the reaction Al(CH3)Br2* → AlBr2* + CH3* on Mo(321) | optB88-vdW//rev-vdW-DF2 (remark: the same calculation in rev-vdW-DF2 missed its lab check; only an estimate, as no saddle converged; a reactant or product has no intact minimum) | apparent activation barrier, referenced to the gas-phase reactant: -1.76 eV
(benzene)(1,3-cyclohexadiene)ruthenium adsorbed on bare RuAl(110), coverage 1.00 per nm², intact | r2SCAN+rVV10 (remark: partly dissociated, with a bond stretched by over 18%; at best metastable, as a reacted form is lower in r2SCAN+rVV10) | min. d(C–Ru), adsorbate C to surface Ru: 2.22 angstrom | min. d(C–Al), adsorbate C to surface Al: 2.31 angstrom | min. d(Ru–Al), adsorbate Ru to surface Al: 2.36 angstrom | min. d(H–Ru), adsorbate H to surface Ru: 1.82 angstrom | largest Ru-C bond length change, adsorbed minus free molecule: 1.662 angstrom | largest C-H bond length change, adsorbed minus free molecule: 0.102 angstrom